La2CCl(11-20) surface (#166) (5.7 Å thick film) was studied in PBEsol, where its average distance from each atom to its closest neighbor equals 2.575 angstrom, its distance between the top and bottom atomic planes of the slab equals 3.952 angstrom and its closest atom–atom distance equals 2.367 angstrom.